DFT results

| Crystal | System | Theory | Remark | kB T² d ln k_des/dT for molecular desorption at 250 °C [eV] | Common logarithm of k_des in s⁻¹ for the molecularly adsorbed species leaving intact at 150 °C | Common logarithm of k_des in s⁻¹ for the molecularly adsorbed species leaving intact at 250 °C | Common logarithm of k_des in s⁻¹ for the molecularly adsorbed species leaving intact at 350 °C |
|---|---|---|---|---|---|---|---|
| amorphous SiO2 with 4.1 OH/nm² | (cyclopentadienyl)tris(dimethylamido)hafnium adsorbed on a full inhibitor layer of bis(dimethylamino)dimethylsilane (bound by SiMe2(NMe2)2 + H* → SiC4H12N* + C2H7N; 2.1 per nm²), less one molecule per cell,, in-plane cell area 1.45 nm² | transition-state theory on ωB97M-V//r2SCAN+rVV10 | not checked against measurements; one patch of a glass that a learned potential made; the reference layer relaxed to a lower form; the slab has a lower form; with estimated vibrations | 0.87 | 8.8 | 10.8 | 12.1 |